Formula & Case & Functional & Bond length H-O (at the defect) [Å] & Distance H···O (to the nearest acceptor that the defect's H faces) [Å] & Mean distance from N to 3 Ge neighbours (for the defect's N) [Å] \\
\hline
tetragonal germania & N–H complex (N_{O}–H_{i}), Cs-symmetric defect, net charge +1 & HSE06 at r2SCAN's lattice & 0.984 & 1.921 & 1.918 \\